Simulation summary

Q: What does PET-OMAD-S (machine-learned potential) give for the (11-20) delta-NW surface (thickness t = 5.7 Å)?
A: The surface energy σ is 1.82 J m⁻².

Task: estimate the DFT-PBE result for the (11-20) gray As surface (thickness t = 5.7 Å).
Answer: surface energy σ 0.54 J m⁻²

Q: What does SevenNet-0+D3(BJ) (machine-learned potential) give for the (11-20) CuPt-ordered AsGa2P surface (thickness t = 3.9 Å)?
A: The surface energy σ is 0.76 J m⁻².

Q: What does DFT-PBEsol give for the (11-20) hexagonal HfMoN2 surface (space group P-6m2, hexagonal) (thickness t = 7.4 Å)?
A: The surface energy σ is 1.77 J m⁻².

Task: estimate the DFT-PBEsol result for the (10-11) rhombohedral Fe2O3 surface (space group R-3c, rhombohedral) (thickness t = 5.8 Å).
Answer: surface energy σ 1.68 J m⁻²
When Fe2O3 (haematite, R-3c) is measured, the mean surface energy is 1.357 J/m² (surface free energy in vacuo).

Q: What does DFT-PBE give for the (110) cubic CuLiPd2 surface (space group Fm-3m, cubic) (thickness t = 10.6 Å)?
A: The surface energy σ is 1.21 J m⁻².

Task: estimate the vdW-DF-C09 result for the (110) orthorhombic ScSi4V surface (space group F222, orthorhombic) (thickness t = 6.3 Å) (remark: doubtful: it includes the strain energy of another functional's geometry).
Answer: surface energy σ 2.13 J m⁻²

Task: estimate the CHGNet 0.3.0 (machine-learned potential) result for the (100) orthorhombic C4CoSc3 surface (space group Immm, orthorhombic) (thickness t = 6.8 Å).
Answer: surface energy σ 1.16 J m⁻²

Task: estimate the DFT-PBE result for the (11-20) rhombohedral GeTe surface (thickness t = 6.3 Å).
Answer: surface energy σ 0.32 J m⁻²

Q: What does DFT-PBEsol give for the (001) surface plane of ferruccite (BF4Na) (thickness t = 3.4 Å)?
A: The surface energy σ is 0.14 J m⁻².

Task: estimate the DFT-PBE result for the (11-20) rhombohedral Cs2O surface (space group R-3m, rhombohedral) (thickness t = 8.5 Å).
Answer: surface energy σ 0.13 J m⁻²

Task: estimate the AM05 result for the (001) tetragonal Si2W surface (thickness t = 11.7 Å) (remark: doubtful: it includes the strain energy of another functional's geometry).
Answer: surface energy σ 2.97 J m⁻²